{"formula": "RbTiPBr₂", "sg": "No. 187", "case": "neutral titanium-on-phosphorus antisite (Ti_{P}), pure-element reservoirs, 35-atom supercell", "xc": "LDA", "remark": "doubtful: it includes the strain energy of another functional's geometry", "energy of formation [eV]": 2.72}
{"formula": "MgZnS2", "sg": "R3m", "xc": "PBEsol", "atomic volume [Å3/atom]": 20.8}
{"formula": "Li2Sb2Se3S", "sg": "Pm", "xc": "PET-OMat-S (machine-learned potential)", "atomic volume [Å3/atom]": 23.8}
{"formula": "β-TaNO", "sg": "P21/c", "case": "(010) surface, 10.1 Å film", "xc": "HSE06@PBE", "electron affinity χ [eV]": 2.24}
{"formula": "AlBNAs", "sg": "No. 187", "xc": "PBE+D3(BJ)", "atomic volume [Å3/atom]": 15.2}
{"formula": "Si₃Ge", "sg": "No. 115", "xc": "r²SCAN+rVV10", "remark": "doubtful: it includes the strain energy of another functional's geometry", "mixing energy relative to Si and Ge in the Fd-3m structure [meV per atom]": 9.202}
{"formula": "Co₂Al₅", "sg": "No. 194", "case": "neutral cobalt vacancy (V_{Co}) (12-fold site), aluminum-rich, 28 atoms/cell", "xc": "rev-vdW-DF2", "energy of formation [eV]": 0.61}
{"formula": "HfZrNbS6", "sg": "P3m1", "case": "neutral Nb-on-Hf antisite, 36-atom cell", "xc": "r²SCAN+D3(BJ)", "average outward displacement of the defect's nearest neighbors [Å]": -0.031, "largest displacement magnitude among host-lattice atoms [Å]": 0.036}
{"formula": "Li₄Mg₂AuGa (11-20) surface", "sg": "No. 160", "case": "9.2 Å thick film", "xc": "RPBE+D3", "theoretical VBM–CBM gap [eV]": 0.00}
{"formula": "ZrTi₅N₆ (100) surface", "sg": "No. 12", "case": "13.0 Å thick film", "xc": "PBE", "average nearest-neighbour interatomic distance [Å]": 2.096, "film thickness t from the outermost nuclear positions [Å]": 10.98, "shortest interatomic contact [Å]": 2.029}
{"formula": "Mn₃IrN", "sg": "No. 221", "xc": "r²SCAN+SOC", "remark": "doubtful", "electronic DOS in a window of about ±0.4 eV centered on the Fermi energy [states/eV per atom]": 1.250}
{"formula": "Al₂AsSb", "sg": "No. 1", "case": "selenium replacing arsenic (Se_{As}) (site 3 of 3), 1 out of 6", "xc": "r2SCAN", "remark": "doubtful: it includes the strain energy of another functional's geometry", "substitutional energy [eV]": 0.58}
{"formula": "KNa₂Cl₃ (010) surface", "sg": "No. 71", "case": "14.8 Å thick film", "xc": "PBEsol", "specific surface energy [J m-2]": 0.13}
{"formula": "scheelite-type NaO₄I (001) surface", "sg": "No. 88", "case": "5.9 Å thick film", "xc": "PET-MAD-S 1.6 (machine-learned potential)", "specific surface energy [J m-2]": 0.25}
{"formula": "Pt₂S₂SeTe", "sg": "No. 156", "xc": "PBE", "electronic DOS in a window of about ±0.2 eV centered on the Fermi energy [states/eV per atom]": 0.246}
{"formula": "Sc₂TiSiO₇", "sg": "No. 8", "xc": "MACE-MPA-0 (machine-learned potential)", "Voigt–Reuss–Hill shear modulus [GPa]": 58.26, "Young's modulus (Voigt–Reuss–Hill average) [GPa]": 153.2, "isotropic Poisson ratio (VRH)": 0.314, "longitudinal acoustic velocity (polycrystalline average) [km/s]": 8.057, "S-wave velocity of the polycrystalline material [km/s]": 4.193, "Θ_D (elastic) [K]": 599.4}
{"formula": "WS₂", "case": "neutral sulfur-on-tungsten antisite (S_{W}) in a sheet, cell size N_atoms = 36", "xc": "PBEsol", "thickness between the outermost atoms [Å]": 3.161, "average outward displacement of the defect's nearest neighbors [Å]": 0.046, "largest displacement magnitude among host-lattice atoms [Å]": 0.095}
{"formula": "TaWO₄ (010) surface", "sg": "No. 65", "case": "10.7 Å thick film", "xc": "PBE", "average nearest-neighbour interatomic distance [Å]": 1.982, "film thickness t from the outermost nuclear positions [Å]": 10.02, "shortest interatomic contact [Å]": 1.890}
{"formula": "Be₂YTaSi₂", "sg": "No. 164", "case": "neutral beryllium interstitial (Beᵢ), pure-element reservoirs, 24-atom supercell", "xc": "PBE", "remark": "doubtful: it includes the strain energy of another functional's geometry", "energy of formation [eV]": 2.53}
{"formula": "MoSeTe", "case": "two-dimensional crystal", "xc": "LDA", "directional harmonic mean hole mass ⟨1/m_h*⟩⁻¹ [m_0]": 0.855}
{"formula": "In₆AsSb₅", "sg": "No. 156", "case": "neutral antimony-on-indium antisite (Sb_{In}) (site 6 of 6), pure-element reservoirs, 36-atom supercell", "xc": "PET-OMat-S (machine-learned potential)", "energy of formation [eV]": 1.17}
{"formula": "Li₃PSe₄ (100) surface", "sg": "No. 121", "case": "14.9 Å thick film", "xc": "PBE", "ionization potential (IP) [eV]": 5.34}
{"formula": "TeSe₂", "sg": "No. 5", "xc": "PBEsol+D3(BJ)", "remark": "doubtful: it relaxed to a cell whose proportions differ from the given one's by over 8%", "mixing energy relative to Se and Te in the P3121 structure [meV per atom]": -30.07}
{"formula": "Cs₂PbSnBr₃Cl₃", "sg": "No. 65", "xc": "HSE06", "theoretical VBM–CBM gap [eV]": 1.34}
{"formula": "Si₂CGe", "sg": "No. 186", "case": "gallium replacing silicon (Ga_{Si}) (3-fold site), doped with 25% gallium", "xc": "LDA", "electronic DOS in a window of about ±0.4 eV centered on the Fermi energy [states/eV per atom]": 0.143}
{"formula": "SnPbSeTe (100) surface", "sg": "No. 129", "case": "4.4 Å thick film", "xc": "PBEsol", "theoretical direct gap E_g,dir [eV]": 1.179}
{"formula": "AgCuIn4", "sg": "I422", "case": "neutral Cu-on-In antisite, 24-atom cell", "xc": "PBEsol", "electronic DOS in a window of about ±0.4 eV centered on the Fermi energy [states/eV per atom]": 0.396}
{"formula": "In₂NAs (11-20) surface", "sg": "No. 160", "case": "3.9 Å thick film", "xc": "PW91", "theoretical direct gap E_g,dir [eV]": 1.574}
{"formula": "HfZrO4", "sg": "Cmmm", "case": "(100) surface, 6.9 Å film", "xc": "PBE", "average nearest-neighbour interatomic distance [Å]": 2.004, "film thickness t from the outermost nuclear positions [Å]": 6.366, "shortest interatomic contact [Å]": 1.933}
{"formula": "TlGaTe₂ (101) surface", "sg": "No. 140", "case": "7.9 Å thick film", "xc": "HSE06@PBE", "theoretical VBM–CBM gap [eV]": 1.33, "lab value": "bulk TlGaTe2 (I4/mcm): band gap = 1.2 eV (indirect)"}
{"formula": "CdSnAs₂", "sg": "No. 166", "case": "indium replacing tin (In_{Sn}), 1 out of 7", "xc": "optB88-vdW", "electronic DOS in a window of about ±0.4 eV centered on the Fermi energy [states/eV per atom]": 0.516}
{"formula": "Sc2InN3", "sg": "Immm", "case": "(001) surface, 14.4 Å film", "xc": "PBEsol", "average nearest-neighbour interatomic distance [Å]": 2.170, "film thickness t from the outermost nuclear positions [Å]": 12.82, "shortest interatomic contact [Å]": 2.116}